Formula  Space group  Case  Theory  Remark  Result
CaScCu2Si2  P-3m1, no. 164  -  PBEsol  -  lowest ω_opt(Γ) (< 0 if imaginary) 75.19 cm^-1
PdO2  R-3m, no. 166  using the NiO2 cell parameters  LDA+U  doubtful: it relaxed to a cell whose proportions differ from the given one's by over 8%  lowest ω_opt(Γ) (< 0 if imaginary) 554.9 cm^-1
ordered Sn0.125Ge0.25Si0.625  Pmm2, no. 25  (100) in-plane biaxial strain of -3.6%  LDA  -  lowest ω_opt(Γ) (< 0 if imaginary) 64.10 cm^-1
BaMgPt2In  I-4m2  -  PBEsol  -  lowest ω_opt(Γ) (< 0 if imaginary) 78.90 cm^-1; 300 K lattice-scattering resistivity in the basal plane 16.21 μΩ cm; phonon contribution to the c-axis resistivity at 300 K 16.57 μΩ cm; electron-phonon mass enhancement parameter λ 0.320; electron MFP at 300 K 9.770 nm
SrCa2Zn  P4/mmm, no. 123  -  PBEsol  -  lowest ω_opt(Γ) (< 0 if imaginary) 57.36 cm^-1; 300 K lattice-scattering resistivity in the basal plane 25.05 μΩ cm; phonon contribution to the c-axis resistivity at 300 K 18.27 μΩ cm; electron-phonon mass enhancement parameter λ 0.224; electron MFP at 300 K 9.408 nm
PbMg2ZnSe4  Pm, no. 6  using the PbCd2ZnSe4 cell parameters  HSE06  -  lowest ω_opt(Γ) (< 0 if imaginary) 32.10 cm^-1
BiAsSe3  R3m, no. 160  pressurized to 3 GPa  r²SCAN+D3(BJ)  -  lowest ω_opt(Γ) (< 0 if imaginary) 48.34 cm^-1
ordered CdSe0.2Te0.8  R3m, no. 160  -3% biaxial strain parallel to (0001), zero out-of-plane strain  PBEsol  -  lowest ω_opt(Γ) (< 0 if imaginary) 18.18 cm^-1
PdGaO2  P63/mmc, no. 194  -  SevenNet-l3i5 (machine-learned potential)  -  lowest ω_opt(Γ) (< 0 if imaginary) 52.55 cm^-1
L12 Pt3Al  -  uniaxially strained by -1.5% along [111]  MEAM (force field)  -  lowest ω_opt(Γ) (< 0 if imaginary) 128.4 cm^-1
W2RuAg  Cmmm, no. 65  -  PET-OMAD-S (machine-learned potential)  -  lowest ω_opt(Γ) (< 0 if imaginary) 50.84 cm^-1
Sn2Ge5C  Cmm2, no. 35  -  LDA  -  lowest ω_opt(Γ) (< 0 if imaginary) 67.63 cm^-1